Calculated properties

Calculations on ordered CdSe₀.₂₅Te₀.₇₅ in R3m (at 4 gigapascals) with PET-OMat-S+D3(BJ) (machine-learned potential) yield an average volume per atom of 30.6 Å³ per atom.